Calculated properties

DD-PBE0 on HSE06 geometries predicts that the oxygen–sulfur complex (O_N–S_N) in AlN (aluminum nitride) (charge +1, spin 1/2, about C1 symmetry, nucleus: Al with 2 N at 1.86 to 1.87 Å, 1 O at 1.97 Å and 1 S at 2.28 Å, with the most spin) (remark: this charge is never the stable one; the sign means little, as η is near 1) has a quadrupole coupling constant CQ(²⁷Al) of -8.83 MHz.
r2SCAN on HSE06 geometries gives the magnesium–zirconium complex (Mg_Al–Zr_Al) in sapphire (alumina) (charge +1, spin 1/2, about C1 symmetry, nucleus: Al with 6 O at 1.81 to 2.01 Å, 1.84 Å from the atom with the most spin) a quadrupole coupling constant CQ(²⁷Al) of -3.64 MHz and a spin density integrated over the atom's Voronoi cell of -0.007 electrons.